DFT results

Calculations on neutral V_{Cs} (9-fold site) in Cs2Sr2AsSb (space group P4mm, No. 99) (24-atom supercell) with DFT (LDA) (remark: doubtful) yield a net spin magnetization integrated over the cell of 0.407 μB and a largest local magnetic moment (spin contribution) of 0.056 μB.

Calculations on a neutral Cd vacancy (site 2 of 2) in Mg3Cd3Zn2Se8 (space group P-4) (32-atom cell) with r2SCAN+D4 (remark: doubtful: the moment doesn't fit the electron count, so bands are partly filled on this k-mesh) yield a net spin magnetization integrated over the cell of 1.801 μB and a largest local magnetic moment (spin contribution) of 0.277 μB.

With DFT (r2SCAN), we obtain for Se_{S} (5-fold site) in MnSbS2Cl (space group Pnma, No. 62) (1 out of 16) (remark: not the ground state) a net spin magnetization integrated over the cell of 40 μB and a largest local magnetic moment (spin contribution) of 4.497 μB.

With HSEsol, we obtain for Pb_{In} in Ni3In intermetallic (space group P63/mmc, No. 194) (1 out of 6) (remark: doubtful) a net spin magnetization integrated over the cell of 9.296 μB.

With DFT (r2SCAN), we obtain for a vanadium-on-Cr substitution in ScAgH4Cr2O10 (space group P-1, No. 2) (1 out of 6) a net spin magnetization integrated over the cell of 1 μB and a largest local magnetic moment (spin contribution) of 0.455 μB.

Calculations on Au substituting for Zn (site 2 of 2) in CdHgZnS3 (space group Pmm2) (1 in 4) with DFT (r2SCAN) (remark: doubtful) yield a net spin magnetization integrated over the cell of 0.111 μB and a largest local magnetic moment (spin contribution) of 0.027 μB.

With DFT (PBEsol), we obtain for Ni substituting for Al in MgAl2O4 (space group Cmcm) (1 in 20) a net spin magnetization integrated over the cell of 1 μB and a largest local magnetic moment (spin contribution) of 0.741 μB.

With DFT (r2SCAN), we obtain for In_{Ga} in vanadium gallium oxide (VGaO3) (space group P63/mmc, No. 194) (1 out of 8) a net spin magnetization integrated over the cell of 16 μB and a largest local magnetic moment (spin contribution) of 1.729 μB.

Calculations on a neutral Cl vacancy in InSbCl6 (space group P312) (24-atom cell) with r2SCAN+D3(BJ) yield a net spin magnetization integrated over the cell of 1 μB and a largest local magnetic moment (spin contribution) of 0.252 μB.

With hybrid DFT (HSE06), we obtain for Mn_{Al} in chalcopyrite copper aluminum ditelluride (1 out of 10) a net spin magnetization integrated over the cell of 4 μB and a largest local magnetic moment (spin contribution) of 4.423 μB.

With AM05, we obtain for Ca_{Nb} in lithium niobite (space group P63/mmc, No. 194) (1 out of 8) (remark: doubtful: the moment doesn't fit the electron count, so bands are partly filled on this k-mesh) a net spin magnetization integrated over the cell of 0.814 μB and a largest local magnetic moment (spin contribution) of 0.190 μB.

With DFT (PBEsol), we obtain for Ge_{Se} in zinc-blende magnesium selenide (space group F-43m, No. 216) (1 out of 27) a net spin magnetization integrated over the cell of 2 μB and a largest local magnetic moment (spin contribution) of 0.693 μB.

Calculations on Co_{Ru} in yttrium ruthenium oxide (Y3RuO7) (space group C2221, No. 20) (1 out of 4) with DFT (PBEsol) (remark: not the ground state; doubtful: the moment doesn't fit the electron count, so bands are partly filled on this k-mesh) yield a net spin magnetization integrated over the cell of 9.108 μB and a largest local magnetic moment (spin contribution) of 1.471 μB.

Calculations on Fe_{Co} in francium cobalt fluoride (FrCoF3) (space group P63/mmc, No. 194) (1 out of 6) with DFT (r2SCAN) yield a net spin magnetization integrated over the cell of 19 μB.

With DFT (r2SCAN), we obtain for neutral V_{O} (2-fold site) in nickel bismuth platinum oxide (NiBi2PtO6) (space group R3, No. 146) (30-atom supercell) a net spin magnetization integrated over the cell of 6 μB and a largest local magnetic moment (spin contribution) of 1.624 μB.

With DFT (PBEsol), we obtain for S substituting for O (next to 2 Cr, 1 Sc and 1 Zn) in ScZnCrO4 (space group Imma) (1 in 16) a net spin magnetization integrated over the cell of 0.000 μB and a largest local magnetic moment (spin contribution) of 2.397 μB.

With r2SCAN+rVV10, we obtain for Pb_{Al} (site 2 of 3) in ordered Ga0.625Al0.375As (space group R3m, No. 160) (1 out of 9) (remark: doubtful) a net spin magnetization integrated over the cell of 0.266 μB and a largest local magnetic moment (spin contribution) of 0.030 μB.

With r2SCAN+rVV10, we obtain for neutral Vac_{V} in scandium vanadium oxide (ScVO3) (space group Pnma, No. 62) (40-atom supercell) a net spin magnetization integrated over the cell of 11 μB and a largest local magnetic moment (spin contribution) of 1.570 μB.

With r2SCAN+D3(BJ), we obtain for Sc_{Ag} in chalcopyrite silver indium sulfide (space group I-42d, No. 122) (1 out of 8) (remark: doubtful: the moment doesn't fit the electron count, so bands are partly filled on this k-mesh) a net spin magnetization integrated over the cell of 0.840 μB and a largest local magnetic moment (spin contribution) of 0.267 μB.

Calculations on Fe_{Ga} in titanium gallium nitride (Ti2GaN) (space group P63/mmc, No. 194) (1 out of 8) with DFT (r2SCAN) (remark: doubtful) yield a net spin magnetization integrated over the cell of 1.539 μB.

With DFT (PBEsol), we obtain for Bi_{Zn} in barium zinc oxide (Ba2ZnO3) (space group C2/c, No. 15) (1 out of 4) a net spin magnetization integrated over the cell of 1 μB and a largest local magnetic moment (spin contribution) of 0.108 μB.

With PBEsol+U, we obtain for Pb_{Y} in 3R delafossite YCuO2 (1 out of 7) a net spin magnetization integrated over the cell of 1 μB and a largest local magnetic moment (spin contribution) of 0.127 μB.

Calculations on neutral V_{Ba} in barium gadolinium oxide (BaGd2O4) (space group Fd-3m, No. 227) (28-atom supercell) with PBEsol+U yield a net spin magnetization integrated over the cell of 54 μB and a largest local magnetic moment (spin contribution) of 6.846 μB.

Calculations on P_{O} in barium tin titanium oxide (Ba2SnTiO6) (space group Fm-3m, No. 225) (4.17% P doping) with LAK yield a net spin magnetization integrated over the cell of 1 μB and a largest local magnetic moment (spin contribution) of 0.347 μB.